Calculated properties

formula, space group, case, theory, remark, result
GaN, -, "antisite gallium on the nitrogen sublattice (Ga_N), charge +1, spin 3/2, about C3v symmetry, nucleus: Ga with 4 Ga at 2.33 to 2.34 Å, part of the defect and with the most spin", r²SCAN on HSE06 geometries, the isotropic part lacks core polarization; in a test radical the isotropic part was over 25% off the all-electron value, A_iso(⁶⁹Ga) -127 MHz; axial hyperfine coupling constant b of ⁶⁹Ga (with A∥ = a + 2b) 0.14 MHz
monoclinic HfO2, P21/c, "F on O's site next to interstitial H, on the O site with 3 Hf neighbours at a mean 2.08 Å, net spin 1 μB at charge +1 and 0 μB at charge 0, in a metastable form at charge 0", hybrid DFT (HSE06), one charge is never the lowest (negative U); a lower electronic state was found; the host also self-traps holes; such energies were too low in their lab check, "photon energy of vertical emission on hole capture at charge 0, if radiative 4.65 eV"
bare (110) face of tungsten, -, "inhibitor layer of methoxytrimethylsilane (bound by SiMe3(OMe) → SiC4H11O* + ½ H2), 1.48 nm² supercell", rev-vdW-DF2//r²SCAN+rVV10, r2SCAN+rVV10 missed its lab check on layers' densities and losses; a molecule has in effect broken, reaction energy per molecule for raising the grafting density from 1.3 to 2 nm⁻² -1.48 eV; reaction energy per molecule for raising the grafting density from 2 to 2.7 nm⁻² -0.52 eV; reaction energy per molecule for raising the grafting density from 2.7 to 3.4 nm⁻² 1.33 eV
dissociation of adsorbed CH3CH into CH2CH* and H* on Si-terminated C54 TiSi2(111), -, -, rev-vdW-DF2, -, "transition-state C–H bond length for the bond being broken 1.75 angstrom; ν_imag of the transition state (magnitude, slab frozen) 541 cm⁻¹; Q_ads^TS (Bader, net) -1.28 e; change in forward activation energy on including zero-point energy -0.14 eV"
amorphous In-Ga oxide (In:Ga = 1:1), -, "Ga atom (neighbours O at 1.82, 1.89 and 1.93 Å; H at 1.56 Å; nearest metal Ga at 2.88 Å; 1.56 Å from the defect) at an O vacancy holding one H (charge +1; as H on metal; the missing O was bonded to 2 In and 2 Ga; nearest metals In at 2.2 Å, Ga at 2.4 Å, Ga at 2.4 Å, In at 2.8 Å and Ga at 3.4 Å)", HSE06 on r²SCAN geometries, such values missed their lab check; a learned potential made the glass, quadrupole interaction constant C_Q of the ⁷¹Ga nucleus 26.8 MHz; quadrupole asymmetry parameter η 0.87
gaseous IrCp(C2H4)(CO), -, name: carbonyl(cyclopentadienyl)(ethylene)iridium, ωB97M-V without VV10//ωB97X-D3(BJ), -, dipole moment 2.84 D
bromellite (BeO), -, copper in an interstitial position (Cu_i), r²SCAN with HSE06 band edges, a lower state may be missing; the carriers may be the host's own; such peaks were too low in GaN, luminescence peak if a centre of charge -1 captures a hole radiatively 5.52 eV
reaction Rh(CH2CHCH2)(CO)2(g) + 17/4 O2(g) → Rh(s) + 3 CO2(g) + 2 CO(g) + 5/2 H2O(g), -, -, CCSD(T) with measured sublimation enthalpies, -, ΔH_rxn(298 K) -18.90 eV